PBEsol run on Cu8Co [I4/mmm] finished: C13 = 151.7 GPa, C33 = 213.0 GPa, C44 = 103.3 GPa, largest single-site spin moment (m_max) = 1.077 μ_B, Hill-averaged Poisson ratio = 0.337, longitudinal wave velocity of the polycrystalline aggregate = 5.241 km s⁻¹
PBEsol run on Ca3Li2Zn2P4 [P-3m1] finished: C13 = 31.00 GPa, C33 = 98.89 GPa, C44 = 40.96 GPa, Hill-averaged Poisson ratio = 0.204, longitudinal wave velocity of the polycrystalline aggregate = 6.232 km s⁻¹, polycrystalline shear wave velocity = 3.799 km s⁻¹
PBEsol run on ScAuAg [I4mm] finished: C13 = 86.23 GPa, C33 = 219.8 GPa, C44 = 59.50 GPa, free-carrier plasma energy averaged over all directions = 4.431 eV, ωp (basal plane) = 4.612 eV, bare c-axis plasma frequency ωp,c = 4.043 eV
PBEsol run on WPtNi [P4/nmm] finished: C13 = 218.4 GPa, C33 = 333.8 GPa, C44 = 119.6 GPa, largest single-site spin moment (m_max) = 0.551 μ_B, Hill-averaged Poisson ratio = 0.331, longitudinal wave velocity of the polycrystalline aggregate = 4.777 km s⁻¹
PBEsol run on TiCo4Cu3 [I4/mmm] finished: C13 = 161.7 GPa, C33 = 218.2 GPa, C44 = 123.0 GPa, largest single-site spin moment (m_max) = 1.265 μ_B, Hill-averaged Poisson ratio = 0.322, longitudinal wave velocity of the polycrystalline aggregate = 5.812 km s⁻¹
PBEsol run on AuAg2In [Pmmm] finished: C13 = 98.41 GPa, C33 = 135.8 GPa, C44 = 35.73 GPa, free-carrier plasma energy averaged over all directions = 8.369 eV, ωp (basal plane) = 8.585 eV, bare c-axis plasma frequency ωp,c = 7.918 eV
HSE06 run on Ca3Al [P-6m2] finished: C13 = 9.08 GPa, C33 = 56.43 GPa, C44 = 7.84 GPa, Hill-averaged Poisson ratio = 0.322
PBEsol+D3(BJ) run on Sr3S2Te [P-3m1] finished: C13 = 36.76 GPa, C33 = 79.10 GPa, C44 = 44.64 GPa, Hill-averaged Poisson ratio = 0.241, longitudinal wave velocity of the polycrystalline aggregate = 4.593 km s⁻¹, polycrystalline shear wave velocity = 2.684 km s⁻¹
HSE06 run on Mg2CdHgTe4 [I-4] finished: C13 = 32.64 GPa, C33 = 50.57 GPa, C44 = 19.69 GPa, Hill-averaged Poisson ratio = 0.336, longitudinal wave velocity of the polycrystalline aggregate = 3.304 km s⁻¹, polycrystalline shear wave velocity = 1.643 km s⁻¹
PBEsol run on Zr2WRh [P4/mmm] finished: C13 = 129.8 GPa, C33 = 271.8 GPa, C44 = 66.25 GPa, free-carrier plasma energy averaged over all directions = 4.774 eV, ωp (basal plane) = 4.981 eV, bare c-axis plasma frequency ωp,c = 4.330 eV
BEEF-vdW run on ZnAlAsSe [R3m] finished: C13 = 30.48 GPa, C33 = 120.1 GPa, C44 = 29.01 GPa, Hill-averaged Poisson ratio = 0.265, longitudinal wave velocity of the polycrystalline aggregate = 4.919 km s⁻¹, polycrystalline shear wave velocity = 2.782 km s⁻¹
PBEsol run on Fe8Al [I4/mmm] finished: C13 = 168.5 GPa, C33 = 326.1 GPa, C44 = 151.0 GPa, largest single-site spin moment (m_max) = 2.138 μ_B, Hill-averaged Poisson ratio = 0.283, longitudinal wave velocity of the polycrystalline aggregate = 6.671 km s⁻¹
PBEsol run on BeCd3STe3 [R3m] finished: C13 = 33.20 GPa, C33 = 91.75 GPa, C44 = 15.13 GPa, Hill-averaged Poisson ratio = 0.336, longitudinal wave velocity of the polycrystalline aggregate = 3.596 km s⁻¹, polycrystalline shear wave velocity = 1.788 km s⁻¹
PBEsol run on TiWCrC3 [P3m1] finished: C13 = 203.6 GPa, C33 = 479.2 GPa, C44 = 209.7 GPa, largest single-site spin moment (m_max) = 1.506 μ_B, Hill-averaged Poisson ratio = 0.254, longitudinal wave velocity of the polycrystalline aggregate = 7.583 km s⁻¹
PBEsol run on ordered ZrAl0.5In0.5 [I4/mmm] finished: C13 = 86.58 GPa, C33 = 152.0 GPa, C44 = 93.21 GPa, free-carrier plasma energy averaged over all directions = 4.429 eV, ωp (basal plane) = 4.893 eV, bare c-axis plasma frequency ωp,c = 3.312 eV
LDA run on Na2MgHgF6 [R3] finished: C13 = 53.02 GPa, C33 = 77.22 GPa, C44 = 24.59 GPa, Hill-averaged Poisson ratio = 0.357, longitudinal wave velocity of the polycrystalline aggregate = 4.422 km s⁻¹, polycrystalline shear wave velocity = 2.088 km s⁻¹
HISS+SOC run on RbHgScF6 [P312] finished: C13 = 16.21 GPa, C33 = 22.35 GPa, C44 = 10.13 GPa, Hill-averaged Poisson ratio = 0.332, longitudinal wave velocity of the polycrystalline aggregate = 3.101 km s⁻¹, polycrystalline shear wave velocity = 1.555 km s⁻¹
PBEsol run on ordered In0.2Al0.8Sb [I-4m2] finished: C13 = 39.00 GPa, C33 = 75.51 GPa, C44 = 34.52 GPa, Hill-averaged Poisson ratio = 0.276, calculated Vickers hardness (empirical relation) = 4.092 GPa, longitudinal wave velocity of the polycrystalline aggregate = 4.377 km s⁻¹
BEEF-vdW run on NaBeBi [P63/mmc] finished: C13 = 5.88 GPa, C33 = 31.85 GPa, C44 = 8.68 GPa, Hill-averaged Poisson ratio = 0.227, longitudinal wave velocity of the polycrystalline aggregate = 3.247 km s⁻¹, polycrystalline shear wave velocity = 1.930 km s⁻¹
PBEsol run on InAl4PSb4 [I-4] finished: C13 = 43.07 GPa, C33 = 84.45 GPa, C44 = 37.98 GPa, Hill-averaged Poisson ratio = 0.278, calculated Vickers hardness (empirical relation) = 4.473 GPa, longitudinal wave velocity of the polycrystalline aggregate = 4.679 km s⁻¹
HSE06 run on Sr2PdAg [P4/mmm] finished: C13 = 19.96 GPa, C33 = 53.81 GPa, C44 = 14.24 GPa, Hill-averaged Poisson ratio = 0.291, longitudinal wave velocity of the polycrystalline aggregate = 3.072 km s⁻¹, polycrystalline shear wave velocity = 1.668 km s⁻¹
HSE06 run on Sc2BiSe [R-3m] finished: C13 = 55.79 GPa, C33 = 124.7 GPa, C44 = 59.76 GPa, Hill-averaged Poisson ratio = 0.248, longitudinal wave velocity of the polycrystalline aggregate = 4.495 km s⁻¹, polycrystalline shear wave velocity = 2.601 km s⁻¹
LDA run on ZnAt2 [P-3m1] finished: C13 = 10.65 GPa, C33 = 28.70 GPa, C44 = 5.36 GPa, Hill-averaged Poisson ratio = 0.310
PBEsol run on HfNbBN [R3m] finished: C13 = 167.0 GPa, C33 = 422.3 GPa, C44 = 186.1 GPa, free-carrier plasma energy averaged over all directions = 5.273 eV, ωp (basal plane) = 5.210 eV, bare c-axis plasma frequency ωp,c = 5.396 eV